oxygen vacancy with incorporated sulfur near the interface between amorphous Al2O3 and the amorphous InGa3Zn2O8 beneath it, 0.3 Å from interface 1 on the amorphous InGa3Zn2O8 side / HISS (remark: one site in one model; a metastable level in HSE06; the passivant doesn't stay bonded at the defect; includes a wider rearrangement of the stack; an unsure charge correction; its depth differs with its charge; the same calculation in HSE06 missed its lab check) / (+5/+4) charge transition level above the a-InGa3Zn2O8 VBM: 1.74 eV
an O vacancy with added NH near the interface of amorphous HfO2 on amorphous InGa3Zn2O8, 0.2 Å into the amorphous HfO2 from interface 1 / TASK (remark: one site in one model; a metastable level in HSE06; the glass itself may hold the carrier; the passivant doesn't stay bonded at the defect; includes a wider rearrangement of the stack; the same calculation in HSE06 missed its lab check) / (+4/+3) charge transition level above the a-InGa3Zn2O8 VBM: 2.17 eV / (+3/+2) charge transition level above the a-InGa3Zn2O8 VBM: 2.11 eV